* diamond cubic elemental silicon, arsenic–antimony complex (As_{Si}–Sb_{Si}), net magnetization 1 μB (q = +1), 0 μB (q = 0): HISS + one-dimensional multiphonon theory with HSE06 coupling (remark: it has rearranged away from the named sites; the pair isn't bound at some charges; one vibration describes it poorly; from an extrapolated curve; such values missed their lab check badly, and real capture can be far faster) σ_p(T = 300 K) for direct multiphonon capture of a hole at a defect of charge 0 1.1e-15 cm²
* InSb:Be (F-43m, N_Be = 4.5×10²⁰ cm⁻³, 3.12% of In sites), periodic dopant array, charge state q = 0, cell fixed to the undoped r2SCAN+rVV10 lattice, no SOC: LAK on r2SCAN geometries (remark: not checked against measurements) depth of the Fermi level below the VBM (pristine host, same hole density, compensating jellium) 0.198 eV
* rutile (titanium(IV) oxide), substitutional osmium impurity at the titanium site (Os_{Ti}), charge +1, spin 3/2, about D2h symmetry, nucleus: O with 1 Os at 1.94 Å and 2 Ti at 2.00 to 2.01 Å, 1.94 Å from the atom with the most spin, mean of 4 alike: HSE06 hybrid DFT PAW-sphere p spin population of the atom 0.098 electrons
* gas-phase ligand exchange MoCp(CO)2(NO) + Al(CH3)3 → Mo(CH3)(CO)2(NO) + Al(CH3)2Cp: ωB97M-V//ωB97X-D3(BJ) (remark: not checked against measurements) ΔH_rxn at 298 K 235.9 kJ mol⁻¹, molar Gibbs energy change on reaction at 100 °C and a pressure of 1 bar 224.6 kJ mol⁻¹, molar Gibbs energy change on reaction at 200 °C and a pressure of 1 bar 221.4 kJ mol⁻¹, molar Gibbs energy change on reaction at 300 °C and a pressure of 1 bar 218.0 kJ mol⁻¹, molar Gibbs energy change on reaction at 400 °C and a pressure of 1 bar 214.6 kJ mol⁻¹
* CaF2 (Fm-3m), N migration by the interstitial mechanism, path: the lowest for long-range travel, charge +1: HSE06 hybrid DFT (remark: the supercell may bias an open shell's anisotropy; not checked against measurements) strain derivative of the migration barrier for biaxial strain in the (001) plane (tensile positive) 3 meV/%, (∂E_m/∂ε)_min over orientations, uniaxial stress along [110], tension positive -18 meV/%, upper limit over orientations of the slope of hopping barrier versus tensile strain, uniaxial loading along [110] 20 meV/%
* monoclinic gallium sesquioxide, beryllium–indium complex (Be_{Ga}–In_{Ga}), charge 0, spin 1/2, on the Ga site with 4 O at a mean 1.84 Å and the Ga site with 6 O at a mean 2.00 Å, about C1 symmetry, nucleus: O with 1 Be at 1.61 Å and 2 Ga at 1.83 to 1.94 Å, 2.55 Å from the atom with the most spin: HSE06 hybrid DFT isotropic ¹⁷O HFCC -7.79 MHz, ¹⁷O anisotropic hfi parameter (A∥ − a)/2 -9.18 MHz, ¹⁷O nuclear quadrupole coupling e²Qq/h 5.25 MHz, η 0.44, spin density integrated over the atom's Voronoi cell 0.051 electrons, s contribution to the site's PAW-sphere spin magnetisation 0.001 electrons
* cubic Sc2O3 (Ia-3), Mg on Sc's site next to Zr on Sc's site, in its lowest form at each charge: HSE06 hybrid DFT (remark: the pair may not be bound; not checked against measurements) relaxation volume in charge state -2 with the Fermi level at the valence band maximum 5.7 Å³, V_rel (q = -2, E_F = CBM) 3.1 Å³, (dE_f/dε_∥)_min over orientations, (001) biaxial strain, tension positive, q = -2, E_F = E_VBM -76 meV/%, (dE_f/dε_∥)_max over orientations, (001) biaxial strain, tension positive, q = -2, E_F = E_VBM -70 meV/%, strain derivative of the defect formation energy for uniaxial stress along [110] (tensile strain positive), charge state -2, E_F at the VBM, minimum over defect orientations -45 meV/%, formation energy change per unit tensile strain under [110] uniaxial stress, highest value over orientations, q = -2, E_F at the valence band maximum -9 meV/%
* amorphous Ga-Zn oxide (Ga:Zn = 5:1), Zn atom (bonded to 4 O; to 5 O without the defect; 2.39 Å from the defect) at an O vacancy with one H 2.2 Å away (charge -1; as H on metal; the missing O was bonded to 2 Ga and 1 Zn; the metals nearest to the vacant site are Ga at 1.4 Å, Ga at 1.6 Å, Zn at 2.4 Å, Ga at 2.7 Å and Zn at 3.1 Å): r2SCAN meta-GGA (remark: not checked against measurements; a learned potential made the glass; metals trap two of the electrons; without the cell's charged background, about 0.2 eV higher per unit of positive charge; with the core hole its sign may differ) Zn 1s binding energy shift in the initial-state approximation, relative to the Zn mean in the pristine film 0.44 eV, defect-induced initial-state shift in the Zn 1s binding energy of the same atom 0.51 eV
* α-AlF3(11-20) surface, reaction Al(CO)* + CO(g) → Al(CO)2* at a top Al atom (originally bonded to 5 F), 1.39 nm² slab cell: HSE06-D3(BJ)//r2SCAN+rVV10 (remark: not checked against measurements; a state may be metastable) ligand-uptake reaction energy 0.20 eV
* gaseous ZnEt(nBu), name: butyl(ethyl)zinc: binary-encounter-Bethe (BEB) theory on G0W0 levels//ωB97X-D3(BJ) (remark: not checked against measurements) electron kinetic energy at the ionisation cross-section peak (E_peak) 76 eV
* bare Ni(111), ordered monolayer of the carboxylic acid C9H18O2 (R-COOH → RCOO* + ½ H2, R = octyl), 4.81 molecules per nm², 1 per cell: BEEF-vdW on rev-vdW-DF2 geometries (remark: not checked against measurements; uncertain by about 0.2 μB) ΔM_spin of the FM slab upon adsorption 0.2 μB per molecule
* activated complex through which SiBr4 and SiH2Cl2 exchange ligands in the gas phase to form SiHBr3 and SiHBrCl2, on the singlet surface: ωB97X-D3(BJ) distance between the Si and Br atoms of the bond being made 2.48 Å, Mayer bond order (MBO) of the Si–Br bond being formed 0.64
* Ga-doped BaZrO3 perovskite with 1 Ga on Zr sites and 1 interstitial hydrogen per 8 f.u., most stable of the arrangements considered, mechanically free, symmetry Pm, pseudocubic a, b, c from shortest to longest: r2SCAN+rVV10 (remark: this method missed its lab check; its symmetry isn't settled) soft-mode frequency along the a axis 118 cm-1, soft-mode frequency along the b axis 123 cm-1, frequency of the c-polarised soft phonon 111 cm-1, relative contribution of the soft mode to the lattice dielectric constant along a 0.25, fraction of the b-axis ionic permittivity due to the soft mode 0.25, fractional soft-mode contribution to ε_ion along c 0.32
* the reaction SiH3CH3* → SiH2CH3* + H* on Ru/Si-terminated CsCl-type RuSi(110) precovered with 3.1 PF3 per nm², 0.97 nm² cell: r2SCAN+rVV10//rev-vdW-DF2 (remark: the same calculation in rev-vdW-DF2 missed its lab check on clean surfaces' barriers; it may split as it lands) activation energy (E_a) relative to the adsorbed reactant state 0.27 eV
* free-standing (111) slab of polar orthorhombic (Pca21) ZrO2 with 6 cation layers, polar axis c, with 1 × (OH⁻ added on the positive face and H⁺ added on the negative face), doped with 2 N for O and 1 O vacancy per 46 Å² cell, dopants in the middle layers: one-shot HSE06 on r2SCAN+rVV10 orbitals and geometries (remark: not checked against measurements; the doped film is only metastable) dissolution energy of N from NH3 with formation of H2O 2.817 eV per N
* reactant complex of the gas-phase oxidative addition Ru(acac)2(CO) + CH3CH2I → Ru(C2H5)(acac)2I(CO), singlet; acac: acetylacetonate: PBE0-D3(BJ)//ωB97X-D3(BJ) (remark: not checked against measurements) enthalpy at 298 K with respect to the infinitely separated reactants -71.0 kJ mol⁻¹
* a-In-Ga-O (cation ratio In:Ga = 1:1), O atom (bonded to 1 In and 2 Ga; 2.97 Å from the defect) at an O vacancy (charge 0; the missing O was bonded to 3 Ga; nearest metals Ga at 1.5 Å, Ga at 1.6 Å, Ga at 2.4 Å, In at 3.4 Å and Ga at 3.4 Å): r2SCAN meta-GGA (remark: such values missed their lab check; a learned potential made the glass) NQCC C_Q for ¹⁷O 5.40 MHz, quadrupole asymmetry parameter η 0.72
* HfC (Fm-3m), interstitial Cl, most stable site, Cl takes a site of C and pushes that atom out, Cl next to 6 Hf and 2 C, host C displaced off the lattice sites: r2SCAN meta-GGA Cl Bader charge -0.90 e, Cl Bader volume 16.3 Å³
* IrO2 (iridium(IV) oxide) (P4_2/mnm, no. 136), platinum in an interstitial position (Pt_{i}): r2SCAN meta-GGA (remark: not checked against measurements) heat of solution of Pt from bulk platinum 6.34 eV
* a-Ga-Zn-O (cation ratio Ga:Zn = 2:1), O atom (neighbours Ga at 1.84 Å (which has 4 O), Ga at 1.88 Å (3 O), Zn at 1.94 Å (4 O); 2.94 Å from the defect) at an O vacancy (charge 0; the missing O was bonded to 3 Ga; nearest metals Ga at 1.4 Å, Ga at 1.9 Å, Ga at 2.7 Å, Zn at 3.2 Å and Ga at 3.5 Å), 1 eV broadening, energies calibrated against the measured ZnO peak: r2SCAN with a full core hole (remark: not checked against measurements; a learned potential made the glass) O K-edge XAS peak cross-section (1st of 2 peaks) 1.14 Mb, peak absorption cross section at the oxygen K edge (2nd peak out of 2) 0.38 Mb
* Ge at the Cu(111)/β-Si3N4(0001) coincidence interface, solute coverage 1 atom per 0.50 nm², 9:1 coincidence cell, 0° rotation, Si3N4 strained -0.3% and -0.3%: r2SCAN meta-GGA (remark: this method missed its lab check; an idealized interface, with no sites tried inside the Si3N4; the fracture surfaces are metastable; the conductor would break within itself first; holds only for this coverage, as the guest rebuilds the face; includes a transfer of charge that parted faces wouldn't have) change in Griffith work of interfacial separation per solute atom (Rice-Wang, negative if embrittling), solute on the Si3N4 fracture surface -0.09 eV, W_sep(segregated) − W_sep(clean) per unit area, solute on the Si3N4 fracture surface -0.03 J/m^2
* clean Al(111), band of the antisymmetric Si-C stretch of CH3 bonded to Si (mixed with the rock of CH3 bonded to Si; 2 modes per cell) at the reacting site before the step SiMe3* → SiMe2* + Me* (earlier: SiMe3(NMe2) dissociates at its bond to NMe2), 1.1 nm² per periodic cell: DFT (PBEsol) d_avg of the bonds involved in the stretching mode 1.893 Å
* a-In-Ga-O (cation ratio In:Ga = 2:1), In atom (neighbours O at 1.99, 2.03, 2.07 and 2.22 Å; nearest metal Ga at 3.00 Å; 2.51 Å from the defect) at an O vacancy (charge +2; the missing O was bonded to 3 In; nearest metals In at 2.2 Å, In at 2.3 Å, In at 2.5 Å, In at 3.4 Å and In at 3.4 Å): LAK on r2SCAN geometries (remark: such values missed their lab check, which had only other elements; a learned potential made the glass) ¹¹⁵In quadrupolar coupling constant C_Q 465 MHz, quadrupole asymmetry parameter η 0.36
* one Nb atom on free-standing monolayer 1H-MoSe2 with a vacancy of one Mo and all its six Se neighbours, where it lands: r2SCAN+rVV10 (remark: this method missed its lab check) perpendicular distance from the mid-plane of the sheet 0.61 Å
* a-In-Zn-O (cation ratio In:Zn = 5:1), O atom (neighbours In at 2.08 Å (which has 5 O), In at 2.09 Å (5 O), Zn at 2.18 Å (5 O), In at 2.38 Å (5 O); 1.88 Å from the defect) at an O vacancy (charge +2; the missing O was bonded to 2 In and 1 Zn; nearest metals Zn at 2.3 Å, In at 2.3 Å, In at 2.5 Å, Zn at 3.0 Å and Zn at 3.1 Å), 1 eV broadening, energies calibrated against the measured ZnO peak: LAK with a full core hole on r2SCAN geometries (remark: not checked against measurements; a learned potential made the glass) O K-edge XAS peak cross-section (1st of 3 peaks) 1.25 Mb, peak absorption cross section at the oxygen K edge (2nd peak out of 3) 0.61 Mb, O K-edge XANES peak cross-section (peak 3 of 3) 0.53 Mb
* reaction H2* + I* → HI* + H* on Mo/Si-terminated tetragonal MoSi2(110): RPBE//rev-vdW-DF2 activation energy E_a (reference: reactants adsorbed separately) 1.36 eV
* amorphous In-Ga-Zn oxide (In:Ga:Zn = 1:4:1), O atom (bonded to 3 Ga at 1.82 to 2.08 Å), defect-free, quenched sample 3: LAK on r2SCAN geometries (remark: such values missed their lab check; a learned potential made the glass) NQCC C_Q for ¹⁷O 5.85 MHz
* TiAl (titanium monoaluminide) (P4/mmm, no. 123), L1₀, constrained uniaxial strain normal to (110), lateral strains zero: r2SCAN meta-GGA minimum acoustic wave modulus ρv_min² (6% strain in tension) 35.1 GPa, minimum acoustic wave modulus ρv_min² (9% strain in tension) 27.3 GPa
* TaB2 (tantalum diboride) (P6/mmm, no. 191), vacancy-assisted tungsten migration, on the Ta sublattice, in a pair with one Ta vacancy: HSE06 on r2SCAN geometries (remark: not checked against measurements; a hybrid on so coarse a k-mesh is unreliable in a metal; activation energies built on it missed their lab check) migration barrier within the (001) plane 5.85 eV
* α-quartz SiO2(0001) with 9.7 geminal silanols per nm², etch step (*O)2SiF2 + HF(g) + NH3(g) → (*O)SiF3 + *OH + NH3(g) (HF breaking the Si-O back bond, with NH3 as the proton's relay), 1.44 nm² cell: ωB97M-V//r2SCAN+rVV10 with a CCSD(T) cluster correction (remark: r2SCAN+rVV10 missed its lab check on barriers; a barrierless path may exist; a better way to the gas may need less; a higher saddle may lie on the way; the saddle covers only a later part of the step) overall barrier including desorption (largest rise from any state to a later one) 1.29 eV
* P substituting for Si at the coincidence interface of tetragonal WSi2(110) with N-terminated TiN(111), one solute atom per 0.71 nm², matched at 4:9 surface cells, rotated by 0.2°, TiN strained by 1.2% and 0.4%: DFT (PBEsol) (remark: the same calculation in r2SCAN missed its lab check; an idealized interface, with no sites tried inside the TiN; the fracture surfaces are metastable) change in Griffith work of interfacial separation per solute atom (Rice-Wang, negative if embrittling), solute on the WSi2 fracture surface -0.93 eV
* surface reaction CHCCHCCH(ads) + O(ads) → CHCCHCC(ads) + OH(ads) on Ir(100): rev-vdW-DF2 d_TS(C-H), breaking bond 1.33 Å, forming H-O bond distance at the TS 1.26 Å, imaginary frequency of the transition state (magnitude, rigid slab) 1298 cm-1, total net Bader charge of the adsorbed species in the TS geometry -1.25 e, ZPE correction to the forward barrier -0.14 eV